DFT results

PdAgZn₆ intermetallic (space group P-6m2) was studied in DFT (r2SCAN), where its width of the hyperbolic region equals 0.00 eV and its average interband ε₂ between 800 and 2500 nm equals 19.
Within DFT (r2SCAN), CaAg₄Al₄ intermetallic (space group I4/m) is found to have a width of the hyperbolic region of 0.00 eV and an average interband ε₂ between 800 and 2500 nm of 31.
Pt4Ag3 (space group Cm) was studied in DFT (r2SCAN), where its width of the hyperbolic region equals 0.00 eV and its average interband ε₂ between 800 and 2500 nm equals 68.
Within DFT (r2SCAN), AsCa₂Ni₄P₃ (space group P-4m2) is found to have a width of the hyperbolic region of 0.00 eV and an average interband ε₂ between 800 and 2500 nm of 32.
PdRhTe (palladium rhodium telluride) (space group P2₁/m) was studied in DFT (r2SCAN), where its width of the hyperbolic region equals 0.00 eV and its average interband ε₂ between 800 and 2500 nm equals 27.
Ca₃Pd₃Zn intermetallic (space group Cmcm) was studied in DFT (r2SCAN), where its width of the hyperbolic region equals 0.00 eV and its average interband ε₂ between 800 and 2500 nm equals 37.
SrAu₄ intermetallic (space group C2/m) was studied in DFT (r2SCAN), where its width of the hyperbolic region equals 0.00 eV and its average interband ε₂ between 800 and 2500 nm equals 23.
TiPdZn intermetallic (space group P4/nmm) was studied in DFT (r2SCAN), where its width of the hyperbolic region equals 0.00 eV and its average interband ε₂ between 800 and 2500 nm equals 30.
Within DFT (r2SCAN), GdRu₃B₂ (gadolinium ruthenium boride) (space group P6/mmm) is found to have a width of the hyperbolic region of 0.00 eV and an average interband ε₂ between 800 and 2500 nm of 43.
Within DFT (r2SCAN), Mg₁₄AlSn intermetallic (space group Amm2) is found to have a width of the hyperbolic region of 0.00 eV and an average interband ε₂ between 800 and 2500 nm of 86.
Sr₂Ag₃ZnGe₄ (strontium silver zinc germanide) (space group P-4m2) was studied in DFT (r2SCAN), where its width of the hyperbolic region equals 0.00 eV and its average interband ε₂ between 800 and 2500 nm equals 30.
Within DFT (r2SCAN), SrAu₂Zn₅ intermetallic (space group Immm) is found to have a width of the hyperbolic region of 0.00 eV and an average interband ε₂ between 800 and 2500 nm of 42.
Within DFT (r2SCAN), CaPdCd2 (space group Pnma) is found to have a width of the hyperbolic region of 0.00 eV and an average interband ε₂ between 800 and 2500 nm of 37.
Within DFT (r2SCAN), Ca₂LaCu₄Ga₂ intermetallic (space group C2/m) is found to have a width of the hyperbolic region of 0.00 eV and an average interband ε₂ between 800 and 2500 nm of 40.
Within DFT (r2SCAN), La2MgAl (space group Imm2) is found to have a width of the hyperbolic region of 0.00 eV and an average interband ε₂ between 800 and 2500 nm of 44.
Within DFT (r2SCAN), Sr2Pt4Sn3Sb (space group P-4m2) is found to have a width of the hyperbolic region of 0.00 eV and an average interband ε₂ between 800 and 2500 nm of 36.
Y₂Cu₄Zn₃Al intermetallic (space group P-4m2) was studied in DFT (r2SCAN), where its width of the hyperbolic region equals 0.00 eV and its average interband ε₂ between 800 and 2500 nm equals 37.
Within DFT (r2SCAN), HfAu₃ intermetallic (space group I4/mmm) is found to have a width of the hyperbolic region of 0.00 eV and an average interband ε₂ between 800 and 2500 nm of 32.
Within DFT (r2SCAN), SrAu2GaGe (space group P4/nmm) is found to have a width of the hyperbolic region of 0.00 eV and an average interband ε₂ between 800 and 2500 nm of 28.
Sr2PdCuAl4 (space group Amm2) was studied in DFT (r2SCAN), where its width of the hyperbolic region equals 0.00 eV and its average interband ε₂ between 800 and 2500 nm equals 30.
Within DFT (r2SCAN), Sc₂HfCu intermetallic (space group P4/mmm) is found to have a width of the hyperbolic region of 0.00 eV and an average interband ε₂ between 800 and 2500 nm of 36.
Y₂Au₄Al₃ intermetallic (space group Cmce) was studied in DFT (r2SCAN), where its width of the hyperbolic region equals 0.00 eV and its average interband ε₂ between 800 and 2500 nm equals 58.
Li3Pd3Al2 (space group R3m) was studied in DFT (r2SCAN), where its width of the hyperbolic region equals 0.00 eV and its average interband ε₂ between 800 and 2500 nm equals 40.
Within DFT (r2SCAN), Ca₆Au₂Ga intermetallic (space group Fmmm) is found to have a width of the hyperbolic region of 0.00 eV and an average interband ε₂ between 800 and 2500 nm of 33.
La₅MgCo₂ intermetallic (space group Immm) was studied in DFT (r2SCAN), where its width of the hyperbolic region equals 0.00 eV and its average interband ε₂ between 800 and 2500 nm equals 45.
SrIrIn₂ intermetallic (space group Cmcm) was studied in DFT (r2SCAN), where its width of the hyperbolic region equals 0.00 eV and its average interband ε₂ between 800 and 2500 nm equals 27.
Within DFT (r2SCAN), Sc2PtCu (space group P4/mmm) is found to have a width of the hyperbolic region of 0.00 eV and an average interband ε₂ between 800 and 2500 nm of 18.
Within DFT (r2SCAN), AsGeN₂V₄ (space group P-6m2) is found to have a width of the hyperbolic region of 0.00 eV and an average interband ε₂ between 800 and 2500 nm of 42.
Mg₂ZrIn₅ intermetallic (space group I4/mmm) was studied in DFT (r2SCAN), where its width of the hyperbolic region equals 0.00 eV and its average interband ε₂ between 800 and 2500 nm equals 52.
Within DFT (r2SCAN), Mg₆AuGa₅ intermetallic (space group Cmmm) is found to have a width of the hyperbolic region of 0.00 eV and an average interband ε₂ between 800 and 2500 nm of 40.
CaY₃Cu₄ intermetallic (space group R-3m) was studied in DFT (r2SCAN), where its width of the hyperbolic region equals 0.00 eV and its average interband ε₂ between 800 and 2500 nm equals 26.
La₄Sn₅Ge₂ (lanthanum tin germanide) (space group P2/m) was studied in DFT (r2SCAN), where its width of the hyperbolic region equals 0.00 eV and its average interband ε₂ between 800 and 2500 nm equals 44.